Simulation summary

[Fe(C3H2O4)3]3− in water, octahedral, sextet, ligand bound by 6 carboxyl O; ligand, in any protonation state: malonate; B3LYP-D4/C-PCM with no outer waters; shortest bond length from Fe to the ligand's carboxyl O: 2.019 Å; longest bond length from Fe to the ligand's carboxyl O: 2.030 Å